[rev-vdW-DF2//r²SCAN+rVV10] amorphous SiO2 with 4.1 OH per nm², etch step (*O)SiCl3 + HF(g) → *OH + SiCl3F(g) (HF breaking the last Si-O back bond; once the site has reacted with 2 HCl), at the Si that starts bonded to O at 1.61, Cl at 2.01, Cl at 2.03 and Cl at 2.04 Å, whose 1.61 Å bond breaks, 1.45 nm² cell (remark: not checked against measurements; a better way to the gas may need less; one patch of a glass that a learned potential made; one site of one small amorphous model; the surface is metastable, as it has a lower form): desorption energy of the gaseous product = 0.27 eV
[RPBE//r²SCAN+rVV10] pristine rutile TiO2(110), etch step *OH + *OH → *O + H2O(g) (H2O forming from OH and a neighbouring OH; once the site has reacted with 2 HBr), 1.15 nm² cell (remark: not checked against measurements; a better way to the gas may need less; sensitive to the slab's thickness): desorption energy of the gaseous product = 0.75 eV
[r²SCAN+rVV10] Si(001)-(2×1):H at an in-plane strain of +1.5%, reaction H* + H* → H2(g) (recombinative desorption; both atoms leave one Si atom) with both atoms from the first of two neighbouring top atoms that aren't dimerised (SiH-H and SiH-H), 2.44 nm² cell (remark: not checked against measurements; includes a rearrangement after desorption): desorption energy of the gaseous product = -0.14 eV
[RPBE//r²SCAN+rVV10] GaN(0001), with OH on three in four of the top Ga atoms and H2O on the rest, reaction O-H* + Hf(NMe2)4 → O-Hf(NMe2)3* + HNMe2 (first ligand exchange), 1.05 nm² cell (remark: not checked against measurements; includes a rearrangement after desorption; other bonds change too; the polar slab has an unscreened field): desorption energy of the gaseous product = -1.54 eV
[RPBE//r²SCAN+rVV10] otherwise clean Si(001)-2×1, with its top layer of Ge, reaction SnH2* → Sn* + H2(g) (elimination from an adsorbed fragment; the group's H leaves with one of its own H atoms) bridging neighbouring atoms of two dimers in one row (Ge and Ge), 2.36 nm² cell (remark: not checked against measurements; the surface rearranged as it relaxed): desorption energy of the gaseous product = -0.02 eV
[rev-vdW-DF2//r²SCAN+rVV10] NiAl(110) with 6.5 Cl per nm² on the terrace, etch step *NiCl + *Cl → NiCl2(g) (the Ni is an adatom, and takes Cl from the terrace), 0.92 nm² cell (remark: not checked against measurements; a structure isn't fully relaxed; the open-shell product is less sure): desorption energy of the gaseous product = 2.96 eV, desorption energy of the gaseous product (from its lowest adsorbed form found) = 3.10 eV
[ωB97M-V//r²SCAN+rVV10] bare AlN(10-10), etch step *NH2 + *NH → *N + NH3(g) (NH3 forming from NH2 and a neighbouring NH; once the site has reacted with 3 HF), 0.93 nm² cell (remark: not checked against measurements; a better way to the gas may need less): desorption energy of the gaseous product = 2.11 eV
[rev-vdW-DF2//r²SCAN+rVV10] Cl-covered Ru(0001) (6.0 Cl atoms per nm² on the terrace), etch step *RuCl + *Cl → RuCl2(g) (the Ru is an adatom, and takes Cl from the terrace), 1.01 nm² cell (remark: not checked against measurements; the open-shell product is less sure): desorption energy of the gaseous product = 4.27 eV, desorption energy of the gaseous product (from its lowest adsorbed form found) = 4.81 eV
[rev-vdW-DF2//r²SCAN+rVV10] aminated monoclinic HfO2(001) with bridging NH2 at 3.8 per nm² and bridging OH at 3.8 per nm², etch step *Hf + *NH2 + HF(g) → *Hf-F + NH3(g) (HF turning NH2 into NH3), 1.06 nm² cell (remark: not checked against measurements; a better way to the gas may need less; the surface is metastable, as it has a lower form): desorption energy of the gaseous product = 1.07 eV
[RPBE//r²SCAN+rVV10] Cl-covered Ta(110) (4.9 Cl atoms per nm² on the terrace), etch step *TaCl3 + *Cl → TaCl4(g) (the Ta is an adatom, and takes Cl from the terrace), 1.23 nm² cell (remark: not checked against measurements; the open-shell product is less sure; the product is barely a minimum): desorption energy of the gaseous product = 1.57 eV
[rev-vdW-DF2//r²SCAN+rVV10] Br-covered Mo(110) (0.9 Br atoms per nm² on the terrace), etch step *MoBr3 + *Br → MoBr4(g) (the Mo is an adatom, and takes Br from the terrace), 1.12 nm² cell (remark: not checked against measurements; the open-shell product is less sure): desorption energy of the gaseous product (from its lowest adsorbed form found) = 6.39 eV
[r²SCAN+rVV10] hydroxyl-terminated α-Al2O3(0001), 15.3 bridging OH per nm², reaction O-H* + Ru(EtCp)(dmpd) → O-Ru(EtCp)* + Hdmpd (first ligand exchange; dmpd = 2,4-dimethylpentadienyl), 1.37 nm² cell (remark: not checked against measurements; includes a rearrangement after desorption): desorption energy of the gaseous product = -0.25 eV
[ωB97M-V//r²SCAN+rVV10] hydroxylated m-ZrO2 (001) surface, bridging OH density 7.5 nm⁻², etch step *Zr + *OH + HF(g) → *Zr-F + H2O(g) (HF turning OH into H2O), 1.07 nm² cell (remark: not checked against measurements; a better way to the gas may need less): desorption energy of the gaseous product = 0.52 eV
[RPBE//r²SCAN+rVV10] Ge(100)-(2×1):Cl with one Cl on each dimer atom, etch step (*Ge)GeCl3 + Cl(g) → *Ge• + GeCl4(g) (Cl• breaking the last Ge-Ge back bond; once the site has reacted with 2 Cl2), 1.28 nm² cell (remark: not checked against measurements; includes the strain of a crowded layer): desorption energy of the gaseous product = -0.21 eV
[RPBE//r²SCAN+rVV10] O-covered Ir(111) (8.8 O atoms per nm² on the terrace), etch step *IrO + *O → IrO2(g) (the Ir is an adatom, and takes O from the terrace), 1.02 nm² cell (remark: not checked against measurements; a structure isn't fully relaxed; the open-shell product is less sure): desorption energy of the gaseous product = 1.86 eV
[r²SCAN+rVV10] hydroxylated hexagonal La2O3(0001), with 10.0 OH per nm², etch step *La + *OH + HBr(g) → *La-Br + H2O(g) (HBr turning OH into H2O), 1.20 nm² cell (remark: not checked against measurements; a better way to the gas may need less; the surface has many forms, and lower ones may exist; the surface is metastable, as it has a lower form): desorption energy of the gaseous product = 0.36 eV
[HSE06-D3(BJ)//r²SCAN+rVV10] amorphous Si3N4 with 4.3 NH2 and 4.3 NH per nm², etch step (*N)2(*NH)SiF + HF(g) + H2O(g) → (*N)(*NH)SiF2 + *NH + H2O(g) (HF breaking the Si-N back bond (to *N), with H2O as the proton's relay), at the Si that starts bonded to F at 1.61, N at 1.70, N at 1.78 and N at 1.82 Å, whose 1.78 Å bond breaks, 1.16 nm² cell (remark: not checked against measurements; a better way to the gas may need less; its edge-sharing tetrahedra may be unusually reactive; one patch of a glass that a learned potential made; one site of one small amorphous model; the surface is metastable, as it has a lower form): desorption energy of the gaseous product = 0.54 eV
[r²SCAN+rVV10] F-covered Pt(111) (0.9 F atoms per nm² on the terrace), etch step *PtF4 + *F → PtF5(g) (the Pt is an adatom, and takes F from the terrace), 1.07 nm² cell (remark: not checked against measurements; its electronic state is in doubt; the open-shell product is less sure): desorption energy of the gaseous product = 4.09 eV